ωB97M-V/SMD//B3LYP-D4 predicts that the oxidation of the Ge–Si bond in Ge(OSiH₃)₃-SiH₃ (a cluster model of native-oxide-covered SiGe) by aqueous peracetic acid (3 additional explicit water molecules, 1 M etchant, stepwise oxidation) (remark: this method missed its lab check) has an electronic energy of the reactant complex relative to the separated reactants of -45.6 kJ/mol, an electronic energy of the first intermediate relative to the separated reactants (with the bond whole) of -41.7 kJ/mol, an electronic energy of the second transition state relative to the separated reactants (Ge-Si breaks and H transfer) of -33.0 kJ/mol, an electronic energy of the second intermediate relative to the separated reactants (with the bond broken and nothing in its place) of -72.6 kJ/mol, an electronic energy of the third transition state relative to the separated reactants (2 Ge-O bonds form and O-O breaks) of -12.2 kJ/mol and an electronic energy of the product complex relative to the separated reactants of -493.1 kJ/mol.
DFT-PBEsol gives Al₂RhLi (space group Fm3̄m) (remark: not checked against measurements) a squared Drude plasma energy of 51.7 eV².